DFT results

r2SCAN+rVV10 gives TiW2NiB3 (Cmc21) a spin polarisation of the current, negative for the minority spin of 0.0 %, a root-mean-square Fermi velocity of 3.41 10⁵ m/s, a lowest plasma frequency of any direction of 2.77 eV, a resistivity times mean free path of 16.6 10⁻¹⁶ Ω m², a resistivity times mean free path, along the best axis of 13.1 10⁻¹⁶ Ω m² and a resistivity times mean free path, along the worst axis of 23.4 10⁻¹⁶ Ω m².

r2SCAN+rVV10 gives Sr2Ga2Se (#166) a spin polarisation of the current, negative for the minority spin of 0.0 %, a root-mean-square Fermi velocity of 4.82 10⁵ m/s, a lowest plasma frequency of any direction of 0.44 eV, a resistivity times mean free path of 41.6 10⁻¹⁶ Ω m², a resistivity times mean free path, along the best axis of 28.1 10⁻¹⁶ Ω m² and a highest plasma frequency of any direction of 3.08 eV.

DFT-r2SCAN predicts that LaNi2Si2 (#139) has a spin polarisation of the current, negative for the minority spin of 0.0 %, a lowest plasma frequency of any direction of 4.36 eV, a highest plasma frequency of any direction of 5.10 eV, a resistivity times mean free path of 11.5 10⁻¹⁶ Ω m², a resistivity times mean free path, along the best axis of 10.4 10⁻¹⁶ Ω m² and a resistivity times mean free path, along the worst axis of 12.1 10⁻¹⁶ Ω m².

DFT-r2SCAN predicts that HfTiNi (#46) has a spin polarisation of the current, negative for the minority spin of 0.0 %.

r2SCAN+rVV10 predicts that Ni2SbTe2 (#164) has a spin polarisation of the current, negative for the minority spin of 0.0 %, a root-mean-square Fermi velocity of 5.02 10⁵ m/s, a lowest plasma frequency of any direction of 2.26 eV, a resistivity times mean free path of 14.1 10⁻¹⁶ Ω m², a resistivity times mean free path, along the best axis of 10.6 10⁻¹⁶ Ω m² and a resistivity times mean free path, along the worst axis of 42.3 10⁻¹⁶ Ω m².

r2SCAN+rVV10 gives Ba2Pt2I (P63/mmc) a spin polarisation of the current, negative for the minority spin of 13 %, a root-mean-square Fermi velocity of 3.18 10⁵ m/s, a lowest plasma frequency of any direction of 0.68 eV, a resistivity times mean free path of 34.5 10⁻¹⁶ Ω m², a resistivity times mean free path, along the best axis of 23.5 10⁻¹⁶ Ω m² and a resistivity times mean free path, along the worst axis of 574.3 10⁻¹⁶ Ω m².

DFT-r2SCAN predicts that Pa14Ni8Cu42Al (#174) has a spin polarisation of the current, negative for the minority spin of 0.0 %, a lowest plasma frequency of any direction of 0.88 eV, a highest plasma frequency of any direction of 0.98 eV, a resistivity times mean free path of 52.0 10⁻¹⁶ Ω m², a resistivity times mean free path, along the best axis of 47.2 10⁻¹⁶ Ω m² and a resistivity times mean free path, along the worst axis of 54.7 10⁻¹⁶ Ω m².

DFT-r2SCAN predicts that Mn3NiH (#115) has a spin polarisation of the current, negative for the minority spin of 0.0 %, a lowest plasma frequency of any direction of 1.86 eV, a highest plasma frequency of any direction of 3.74 eV, a resistivity times mean free path of 14.3 10⁻¹⁶ Ω m², a resistivity times mean free path, along the best axis of 11.1 10⁻¹⁶ Ω m² and a resistivity times mean free path, along the worst axis of 34.2 10⁻¹⁶ Ω m².